First-principles data

[r2SCAN meta-GGA] ordered Mg₀.₆Zn₀.₃Cd₀.₁ (Cm, monoclinic): ρ = 3.781 g cm⁻³, average nearest-neighbor distance ⟨d_NN⟩ = 2.685 Å, cell parameter a = 7.157 Å, unit-cell parameter b = 7.928 Å, unit-cell edge length c = 7.172 Å, lattice parameter β (conventional cell) = 101.3 deg
[HSE06 hybrid DFT] BaSrSn (F-43m): ρ = 4.081 g cm⁻³, average nearest-neighbor distance ⟨d_NN⟩ = 3.568 Å, cell parameter a = 8.239 Å, mean bond length between the Sn site and its 8 nearest neighbours = 3.568 Å